First-principles data

CsNa2NbO4 [I-42m]
functional: r2SCAN meta-GGA
calculated direct gap Eg^dir: 4.53 eV

Fr2RbAsCl6 [Fm-3m]
functional: HSE06 hybrid DFT
calculated direct gap Eg^dir: 4.29 eV
calculated band gap including spin-orbit coupling: 4.25 eV
calculated SOC-corrected minimum direct gap: 4.25 eV

BiSr₂Rb₃O₆ [C2/m]
functional: r2SCAN meta-GGA
calculated direct gap Eg^dir: 2.05 eV
calculated band gap including spin-orbit coupling: 2.06 eV

Rb₂B₂P₂O₉ [P1̄]
functional: r2SCAN meta-GGA
calculated direct gap Eg^dir: 6.63 eV

SnBiRbBr₆ [P312]
functional: HSE06 hybrid DFT
calculated direct gap Eg^dir: 3.19 eV
calculated band gap including spin-orbit coupling: 2.33 eV
calculated SOC-corrected minimum direct gap: 2.36 eV

Ac3Cu2AlO9 [P-3m1]
functional: r2SCAN meta-GGA
calculated direct gap Eg^dir: 0.76 eV
calculated band gap including spin-orbit coupling: 0.53 eV

lithium bisulfide [Ama2]
functional: HSE06 hybrid DFT
calculated direct gap Eg^dir: 4.66 eV
calculated band gap including spin-orbit coupling: 4.66 eV

FrP₂IO₈ [C2/m]
functional: r2SCAN meta-GGA
calculated direct gap Eg^dir: 3.14 eV
calculated band gap including spin-orbit coupling: 2.64 eV
calculated SOC-corrected minimum direct gap: 2.80 eV